[r2SCAN] VIr (Cmcm): ε_1 at 633 nm = 16, ε″(633 nm) = 45
[r2SCAN] Y3RhC4 (Immm): ε_1 at 633 nm = 4.8, ε″(633 nm) = 18
[r2SCAN] Cu3Au3Zn2 (Immm, No. 71): ε_1 at 633 nm = -16, ε″(633 nm) = 5.1
[r2SCAN] Ti4AuSiC2 (P-6m2, No. 187): ε_1 at 633 nm = 1.7, ε″(633 nm) = 16
[r2SCAN] Sr2Pt2Al (Fdd2, No. 43): ε_1 at 633 nm = -5.9, ε″(633 nm) = 13
[r2SCAN] Y5MgAl4 (P4/mmm): ε_1 at 633 nm = -3.2, ε″(633 nm) = 28
[r2SCAN] Pt5B2 (C2/c, No. 15): ε_1 at 633 nm = -2.5, ε″(633 nm) = 17
[r2SCAN] YbIr3B2 (P6/mmm, No. 191): ε_1 at 633 nm = 11, ε″(633 nm) = 14
[r2SCAN] CrNi7 (P4/mmm, No. 123): ε_1 at 633 nm = -17, ε″(633 nm) = 33
[r2SCAN] TbOsB4 (Pbam): ε_1 at 633 nm = 9.7, ε″(633 nm) = 12
[r2SCAN] CaZn3Ga2 (Immm, No. 71): ε_1 at 633 nm = -4.8, ε″(633 nm) = 33
[r2SCAN] Ca2Rh3As (R-3m, No. 166): ε_1 at 633 nm = -9.1, ε″(633 nm) = 21
[r2SCAN] SrRu2Al9 (P6/mmm): ε_1 at 633 nm = 15, ε″(633 nm) = 18
[r2SCAN] HfTi2Al5 (I4/mmm, No. 139): ε_1 at 633 nm = -0.14, ε″(633 nm) = 28
[r2SCAN] Ti2Ru3Al (P4/mmm, No. 123): ε_1 at 633 nm = 21, ε″(633 nm) = 24
[r2SCAN] CaPd5In2 (Immm, No. 71): ε_1 at 633 nm = -6.9, ε″(633 nm) = 20